Calculated properties

At the r2SCAN meta-GGA level, V_S⁰ (next to 5 Cd and 1 Zn) in orthorhombic ordered Cd0.875Zn0.125S (Imm2, orthorhombic) (32-atom cell, from the pure elements) shows an E_form of 2.31 eV.
According to HSE06 hybrid DFT, bct tin (I4/mmm, tetragonal) has a DOS within ~0.2 eV of E_F of 0.473 states/eV per atom and a ⟨v_F⟩ of 17.02 10⁵ m/s.
According to DFT-LDA, Si_Al (site 8 of 15) in orthorhombic Co4Al13 intermetallic (Pnnm, orthorhombic) (1 in 78) (remark: doubtful: it includes the strain energy of another functional's geometry) has an energy of substitution of 0.39 eV.
According to HSE06+D3(BJ), a sheet of PtSn2Nb2S10 (Cm) (2 layers) (remark: doubtful) has an electron affinity (EA) of 5.65 eV.
According to r2SCAN meta-GGA, rhombohedral magnesium hafnium arsenide MgHfAs2 (R-3m, rhombohedral) has a DOS within ~0.2 eV of E_F of 0.144 states/eV per atom.
According to MS-PBEl, Zr substituting for Ta (next to 6 Nb, 6 Ta and 2 W) in Ta5Nb5W2 (C2/m) (1 in 15) has a DOS within ~0.4 eV of E_F of 1.154 states/eV per atom.
At the r2SCAN meta-GGA level, the (0 1 0) face of orthorhombic strontium orthogermanate (Sr2GeO4) (Fddd, orthorhombic) (5.2 Å film) shows an electron affinity (EA) of 2.33 eV.
According to mBEEF, a neutral V vacancy in CsVN2 (Fd-3m) (32-atom cell, from the pure elements) (remark: doubtful: it includes the strain energy of another functional's geometry) has an E_form of 11.32 eV.
According to optB88-vdW, V_Mo⁰ (site 5 of 5) in orthorhombic WMo11 intermetallic (Immm, orthorhombic) (24-atom cell) has a DOS within ~0.4 eV of E_F of 0.709 states/eV per atom.
At the r2SCAN meta-GGA level, orthorhombic VPd5 intermetallic (Cmmm, orthorhombic) shows a cell volume per atom of 14.7 Å³ per atom.
At the DFT (PBEsol) level, V_Ac⁰ in tetragonal actinium oxychloride (AcOCl) (P4/nmm, tetragonal) (24-atom cell, from the pure elements) shows an E_form of 13.68 eV.
According to HSE06 hybrid DFT, the (11-20) face of rhombohedral barium strontium platinum silicide BaSrPtSi (R3m, rhombohedral) (10.7 Å film) (remark: doubtful: it includes the strain energy of another functional's geometry) has a surface energy per unit area of 0.59 J m⁻².
According to PBEsol+DMFT, the (1 1 0) face of cubic TiMn2Al intermetallic (Fm-3m, cubic) (10.4 Å film) has a largest long-lived d-shell local moment in the paramagnetic state of 2.848 Bohr magnetons and a maximum equal-time d-shell moment of 3.185 Bohr magnetons.
According to DFT (PBEsol), the (11-20) face of rhombohedral lithium lanthanum tantalum oxide LiLa2TaO6 (R-3, rhombohedral) (11.3 Å film) (remark: doubtful: the cells may differ in a second way, such as a distortion that only some of them made, so their differences needn't come from the stated change) has a VBM depth below vacuum of 6.45 eV.
At the DFT-LDA level, Ag substituting for Ni in ScNi2Zn10 (P-1) (1 in 4) shows a DOS within ~0.4 eV of E_F of 0.433 states/eV per atom.
According to DFT (PBEsol), the (0 1 0) face of monoclinic vanadium nickel germanide VNiGe (P21/m, monoclinic) (4.0 Å film) has an electron work function of 4.67 eV.